Formula; Space group; Case; Theory; Result
WTeO6; P4mm; -; MACE-MPA-0 (machine-learned potential); frequency of the lowest Γ-point optical mode (negative values denote imaginary frequencies) -87.11 cm^-1
Ge₅Si; Imm2; under uniaxial strain of -1% in the [100] direction; DFT-PBEsol; "energy relative to the unstrained structure 0.938 meV atom⁻¹; uniaxial stress (+ tensile, − compressive) -1.341 GPa"